Nb6FeAl (space group Pm-3) / DFT (r2SCAN) / shear modulus: 81 GPa / Young's modulus: 209 GPa
monoclinic SrCaYBiO6 (space group #4) / DFT (r2SCAN) / shear modulus: 68 GPa / Young's modulus: 174 GPa
orthorhombic NbPSe (space group #71) / DFT-PBEsol / shear modulus: 82 GPa / Young's modulus: 207 GPa
rhombohedral ScMoN2 (space group #166) / DFT (r2SCAN) / shear modulus: 170 GPa / Young's modulus: 416 GPa
triclinic Cu2InAlSe3S (space group #1) / r2SCAN+rVV10 / shear modulus: 27 GPa / Young's modulus: 73 GPa
UCo3Si2 (space group C2/m) / r2SCAN+rVV10 / shear modulus: 96 GPa / Young's modulus: 243 GPa
NdPtSb (space group P63mc) / DFT (r2SCAN) / shear modulus: 39 GPa / Young's modulus: 103 GPa
orthorhombic Er2ZnS4 (space group #62) / DFT (r2SCAN) / shear modulus: 32 GPa / Young's modulus: 84 GPa
Ti6AlSn (space group P-6m2) / DFT (r2SCAN) / shear modulus: 39 GPa / Young's modulus: 106 GPa
tetragonal HgZnTe2 (space group #122) / r2SCAN+rVV10 / shear modulus: 19 GPa / Young's modulus: 49 GPa
tetragonal Ce2WC2 (space group #136) / DFT (r2SCAN) / shear modulus: 68 GPa / Young's modulus: 173 GPa
monoclinic La5Si3 (space group #12) / DFT (r2SCAN) / shear modulus: 24 GPa / Young's modulus: 63 GPa